Calculated properties

| Compound | Space group | Functional | Volumetric mass density [g/cm3] | Average nearest-neighbor distance [angstrom] | Lattice parameter a [angstrom] | b-axis length [angstrom] | Unit-cell edge length c [angstrom] | Interaxial angle β in the conventional cell [deg] | observed |
|---|---|---|---|---|---|---|---|---|---|
| Ca3In2As4 | C2/m | HSE06 | 4.248 | 2.725 | 14.23 | 4.225 | 10.84 | 128.8 | Ca3In2As4 (orthorhombic): density 4.69 g/cm³ (calculated from X-ray cell) |